First-principles data

r2SCAN meta-GGA gives an O vacancy near the interface of SiO2 on Si3N4 (model 2) (2.2 Å into the amorphous SiO2 from interface 1, at a site bonded to 2 Si) (remark: one site in one model; shallow levels aren't counted) a stable charge with the Fermi level at the VBM of amorphous Si3N4 of 0.00 e and a stable charge with the Fermi level at the CBM of amorphous Si3N4 of -1 e.